Calculated properties

r2SCAN+rVV10 run on Np1 Rb2 Se6 Tm2 [C2/m] finished: volume = 31.9 Å³ per atom
r2SCAN+U run on NiMn4O8 [C2/m] finished: volume = 10.9 Å³ per atom
r²SCAN run on Na2 S6 U2 Zr1 [C2/m] finished: field gradient Vzz (Na) = -0.27 ×10²¹ V/m², field gradient's asymmetry (Na) = 0.14, quadrupole coupling size (Na) = 0.687 MHz, highest NQR line (Na) = 0.345 MHz, field gradient Vzz (Zr) = -2.49 ×10²¹ V/m², field gradient's asymmetry (Zr) = 0.09
r2SCAN+rVV10 run on Bi2 Cs2 Rb1 Tl1 [Ibam] finished: calculated band gap = 0.37 eV
r²SCAN run on Zn2GeSiP4 [I-4] finished: bulk modulus = 89 GPa
r²SCAN run on BaSrGa2Si2 [P-3m1] finished: plasma frequency = 3.63 eV, rms Fermi velocity = 5.90 ×10⁵ m/s, resistivity times mean free path = 22.3 ×10⁻¹⁶ Ω m², lowest plasma frequency = 2.52 eV, highest plasma frequency = 4.08 eV, resistivity times mean free path along best axis = 17.9 ×10⁻¹⁶ Ω m²
r²SCAN run on tin(IV) selenite [P2_1/c], 119Sn Mössbauer spectrum finished: isomer shift against CaSnO3 or SnO2 (Sn) = -0.01 mm/s, quadrupole splitting (Sn) = 0.28 mm/s, field gradient Vzz (Sn) = -3.18 ×10²¹ V/m², field gradient's asymmetry (Sn) = 0.59
r²SCAN run on In3 Ni1 Y2 [Pmm2] finished: mean Bader basin volume (Y) = 17.2 Å³, mean Bader basin volume (Ni) = 20.8 Å³, mean Bader basin volume (In) = 28.2 Å³